Computed values

When a surface Ga atom (bonded to 3 N, and to F of the adsorbate; 0.1 Å above the adsorbate-free surface's top heavy atom) beside reacted NF3 (split into N2 (with N from the slab, on Ga) and 3 × F (on Ga)) on bare, unpassivated (10-10) GaN (coverage 1.01 × 10¹⁴ cm⁻²) is calculated with PBEsol ΔSCF on r2SCAN+rVV10 geometries (remark: its lab check passed, but had no case like this; its calibration, in a metal, may not carry over; other products may be lower), the Ga 2p3/2 core-level binding energy (CLBE, from the surface's pre-adsorption vacuum level, aligned to one measured peak) is 1121.24 eV.
When a surface Ga atom (bonded to 5 O and F; 2.9 Å below the adsorbate-free surface's top heavy atom) beside reacted SiMe3Cl (split into C3H9Si (on F) and Cl (on Ga)) on fluorinated β-Ga2O3(010) with 2.9 terminal F/nm² and 8.7 bridging F/nm² (coverage 0.73 × 10¹⁴ cm⁻²) is calculated with HSE06 ΔSCF on r2SCAN+rVV10 geometries (remark: its lab check passed, but had no case like this; the surface is metastable, as it has a lower form; its calibration, in a metal, may not carry over; other products may be lower), the Ga 2p3/2 core-level binding energy (CLBE, from the surface's pre-adsorption vacuum level, aligned to one measured peak) is 1124.80 eV.